Simulation summary

r²SCAN predicts that Fe2Ru3Ga [P-3m1] has a heat of formation of -0.14 eV per atom.